* hydroxylated α-cristobalite SiO2(101) (single silanols, 4.9 OH/nm²), band of the O-H stretch of weakly hydrogen-bonded OH bonded to Si (the highest in wavenumber of 3 such; one mode per cell) at the reacting site after the step O-H* + HfCp2Cl2 → O-Hf(C5H5)2Cl* + HCl, 1.6 nm² cell: DFT (PBEsol) (remark: the product may have lower forms) average bond length for the stretching mode 0.975 angstrom